DFT results

With ωB97X-D3(BJ), we obtain for gaseous V(O)Me2⁻ (triplet, anion of: dimethyloxovanadium) a Hirshfeld partial charge on vanadium of 0.25 e, a Hirshfeld partial charge on oxygen of -0.52 e, a Hirshfeld fragment charge per coordinated methyl group of -0.37 e, a V Hirshfeld spin population of 2.01, an O Hirshfeld spin population of -0.08 and a Hirshfeld spin population of each methyl group bound to the central atom of 0.03.

With ωB97X-D3(BJ), we obtain for gaseous VCl3(NCO) (name: trichloro(isocyanato)vanadium) a Hirshfeld partial charge on vanadium of 0.43 e, a Hirshfeld charge q(Cl) per atom of -0.10 e, a Hirshfeld charge on the isocyanato ligand of -0.14 e, a V Hirshfeld spin population of 0.92, a Hirshfeld spin population on each Cl atom of 0.03 and a Hirshfeld spin population on the isocyanato ligand of 0.02.

Calculations on gaseous V(NMe2)4⁻ (triplet, anion of: tetrakis(dimethylamido)vanadium) with ωB97X-D3(BJ) yield a Hirshfeld partial charge on vanadium of 0.40 e, a Hirshfeld group charge per coordinated dimethylamide of -0.35 e, a V Hirshfeld spin population of 1.78 and a Hirshfeld spin population per dimethylamido ligand of 0.05.

With ωB97X-D3(BJ), we obtain for gaseous VCl2⁺ (triplet, cation of: vanadium dichloride) a Hirshfeld partial charge on vanadium of 0.88 e, a Hirshfeld charge q(Cl) per atom of 0.06 e, a V Hirshfeld spin population of 2.11 and a Hirshfeld spin population on each Cl atom of -0.05.

Calculations on gaseous V(OiPr)2⁺ (triplet, cation of: diisopropoxovanadium) with ωB97X-D3(BJ) yield a Hirshfeld partial charge on vanadium of 0.92 e, a Hirshfeld charge on each isopropoxo ligand of 0.04 e, a V Hirshfeld spin population of 2.11 and a Hirshfeld spin population on each isopropoxo ligand of -0.05.

Calculations on gaseous VI⁺ (quartet, cation of: vanadium monoiodide) with ωB97X-D3(BJ) yield a Hirshfeld partial charge on vanadium of 0.89 e, a Hirshfeld partial charge on iodine of 0.11 e, a V Hirshfeld spin population of 3.06 and an I Hirshfeld spin population of -0.06.

With ωB97X-D3(BJ), we obtain for gaseous V(NMe2)3 (name: tris(dimethylamido)vanadium) a Hirshfeld partial charge on vanadium of 0.41 e, a Hirshfeld group charge per coordinated dimethylamide of -0.12 e, a V Hirshfeld spin population of 1.97 and a Hirshfeld spin population per dimethylamido ligand of -0.01.

Calculations on gaseous VF⁺ (quartet, cation of: vanadium monofluoride) with ωB97X-D3(BJ) yield a Hirshfeld partial charge on vanadium of 1.19 e, a Hirshfeld partial charge on fluorine of -0.19 e, a V Hirshfeld spin population of 2.96 and a F Hirshfeld spin population of 0.04.

With ωB97X-D3(BJ), we obtain for gaseous VBr3 (name: vanadium tribromide) a Hirshfeld partial charge on vanadium of 0.37 e, a lowest net atomic charge on Br from Hirshfeld population analysis of -0.13 e, a maximum Hirshfeld partial charge among the Br atoms of -0.11 e, a V Hirshfeld spin population of 1.95, a minimum Hirshfeld spin population on any Br atom of 0.00 and a max. Hirshfeld spin on any one Br atom of 0.03.

With ωB97X-D3(BJ), we obtain for gaseous V(OMe) (name: methoxovanadium) a Hirshfeld partial charge on vanadium of 0.25 e, a total Hirshfeld charge of the OCH₃ ligand of -0.25 e, a V Hirshfeld spin population of 3.96 and a Hirshfeld spin population on the methoxy ligand of 0.04.

Calculations on gaseous V(OiPr)⁻ (quartet, anion of: isopropoxovanadium) with ωB97X-D3(BJ) yield a Hirshfeld partial charge on vanadium of -0.56 e, an OiPr Hirshfeld charge of -0.44 e, a V Hirshfeld spin population of 2.97 and a Hirshfeld spin population summed over the atoms of the isopropoxido ligand of 0.04.

With ωB97X-D3(BJ), we obtain for gaseous VO(OMe)⁻ (quartet, anion of: methoxooxovanadium) a Hirshfeld partial charge on vanadium of -0.04 e, a Hirshfeld atomic charge of the terminal O on the V centre of -0.57 e, a total Hirshfeld charge of the OCH₃ ligand of -0.40 e, a V Hirshfeld spin population of 3.03, a Hirshfeld ρs of the terminal O at the central V of -0.08 and a Hirshfeld spin population on the methoxy ligand of 0.05.

With ωB97X-D3(BJ), we obtain for gaseous VCl3(SH) (name: trichloro(sulfanyl)vanadium) a Hirshfeld partial charge on vanadium of 0.31 e, a Hirshfeld charge q(Cl) per atom of -0.11 e, a hydrosulphide ligand charge (Hirshfeld) of 0.01 e, a V Hirshfeld spin population of 0.97, a minimum Hirshfeld spin population on any Cl atom of 0.01 and a max. Hirshfeld spin on any one Cl atom of 0.05.

Calculations on gaseous VCl⁺ (quartet, cation of: vanadium monochloride) with ωB97X-D3(BJ) yield a Hirshfeld partial charge on vanadium of 1.06 e, a Hirshfeld partial charge on chlorine of -0.06 e, a V Hirshfeld spin population of 2.96 and a Cl Hirshfeld spin population of 0.04.

Calculations on gaseous V(NEtMe)2⁻ (quintet, anion of: bis(ethylmethylamido)vanadium) with ωB97X-D3(BJ) yield a Hirshfeld partial charge on vanadium of -0.12 e, a Hirshfeld charge on each ethylmethylamido ligand of -0.44 e, a V Hirshfeld spin population of 3.69 and a Hirshfeld spin population on each ethylmethylamido ligand of 0.15.

With ωB97X-D3(BJ), we obtain for gaseous VS⁺ (triplet, cation of: vanadium monosulfide) a Hirshfeld partial charge on vanadium of 0.97 e, a Hirshfeld partial charge on sulfur of 0.03 e, a V Hirshfeld spin population of 2.65 and a S Hirshfeld spin population of -0.65.

With ωB97X-D3(BJ), we obtain for gaseous V(OMe)2 (name: dimethoxovanadium) a Hirshfeld partial charge on vanadium of 0.43 e, a Hirshfeld fragment charge of each methoxido ligand of -0.22 e, a V Hirshfeld spin population of 2.99 and a net Hirshfeld spin per methoxy fragment of 0.

Calculations on gaseous VI3⁻ (quartet, anion of: vanadium triiodide) with ωB97X-D3(BJ) yield a Hirshfeld partial charge on vanadium of 0.10 e, a Hirshfeld charge q(I) per atom of -0.37 e, a V Hirshfeld spin population of 2.82 and a Hirshfeld spin population on each I atom of 0.06.

With ωB97X-D3(BJ), we obtain for gaseous VO(OH)⁺ (doublet, cation of: hydroxooxovanadium) a Hirshfeld partial charge on vanadium of 1.18 e, a Hirshfeld atomic charge of the terminal O on the V centre of -0.17 e, a net Hirshfeld charge of the hydroxide ligand of -0.01 e, a V Hirshfeld spin population of 1.03, a Hirshfeld ρs of the terminal O at the central V of -0.09 and a Hirshfeld ρs(OH ligand) of 0.05.

Calculations on gaseous V(OiPr)3⁻ (quartet, anion of: triisopropoxovanadium) with ωB97X-D3(BJ) yield a Hirshfeld partial charge on vanadium of 0.27 e, a Hirshfeld charge on each isopropoxo ligand of -0.43 e, a V Hirshfeld spin population of 2.77 and a Hirshfeld spin population on each isopropoxo ligand of 0.07.

Calculations on gaseous VCl3(SMe)⁺ (singlet, cation of: trichloro(methanethiolato)vanadium) with ωB97X-D3(BJ) yield a Hirshfeld partial charge on vanadium of 0.40 e, a lowest net atomic charge on Cl from Hirshfeld population analysis of 0.07 e, a maximum Hirshfeld partial charge among the Cl atoms of 0.11 e and a Hirshfeld charge on the methanethiolato ligand of 0.36 e.

With ωB97X-D3(BJ), we obtain for gaseous VOF2⁻ (triplet, anion of: difluorooxovanadium) a Hirshfeld partial charge on vanadium of 0.29 e, a Hirshfeld partial charge on oxygen of -0.52 e, a Hirshfeld charge q(F) per atom of -0.39 e, a V Hirshfeld spin population of 2.00, an O Hirshfeld spin population of -0.08 and a Hirshfeld spin population on each F atom of 0.04.

Calculations on gaseous VBr4⁻ (triplet, anion of: vanadium tetrabromide) with ωB97X-D3(BJ) yield a Hirshfeld partial charge on vanadium of 0.16 e, a Hirshfeld charge q(Br) per atom of -0.29 e, a V Hirshfeld spin population of 1.85 and a Hirshfeld spin population on each Br atom of 0.04.

Calculations on gaseous V(NH2)4 (name: tetraamidovanadium) with ωB97X-D3(BJ) yield a Hirshfeld partial charge on vanadium of 0.48 e, a q_Hirshfeld per amido ligand of -0.12 e, a V Hirshfeld spin population of 0.98 and a Hirshfeld α − β electron population on each amido ligand of 0.01.